| Compound | Symmetry | System | Theory | Remark | Result |
|---|---|---|---|---|---|
| Ag3Cu3Sn2 | Pm | +2% uniaxial strain along [001], other dimensions held | GGA-PBE | doubtful | strain-induced change in total energy 2.172 meV per atom |
| GeSi2N4 | P21/m | - | HSE06@PBE | - | calculated lowest direct band-gap energy E_dir 5.154 eV |
| Sn5Ge4Si | Cm | - | GFN1-xTB (tight binding) | - | incompressibility 65 GPa |
| MnFe2Co4Ni5 | No. 25 | - | MEAM (force field) | - | lowest Γ-point phonon frequency excluding acoustic modes (imaginary reported as negative) 97.51 cm⁻¹ |
| PbInNH2 | P-6m2 | on the lattice of CaInNH2 | rev-vdW-DF2 | - | calculated band gap 0.00 eV |
| As3Se2S | No. 164 | external pressure of 20 GPa | GGA-PBEsol | - | volumetric change -18.44 % |
| NaLaSn2O6 | No. 225 | external pressure of 10 GPa | SevenNet-0+D3(BJ) (machine-learned potential) | - | atomic volume 12.6 Å^3/atom |
| ordered Sc0.5In0.5N | No. 227 | - | GGA-PBEsol | - | mean electronic dielectric constant ε_∞ 9.194; mean long-wavelength refractive index 3.032; n_e − n_o 0.000 |